Computed values

## Mn segregated to the Σ3(110) twist grain boundary of bcc Mo, solute coverage of one atom per 0.84 nm²
RPBE results
remark: the same calculation in r2SCAN missed its lab check
lowest segregation energy, referenced to a substitutional site in bulk Mo (negative values favour segregation): -0.10 eV